| formula | system | theory | d(H_ads–Ru_surf), shortest [Å] |
|---|---|---|---|
| atomic H adsorbed on Al-terminated RuAl(100) precovered with 13.0 H per nm² | 1.07 nm² cell | rev-vdW-DF2 | 1.67 |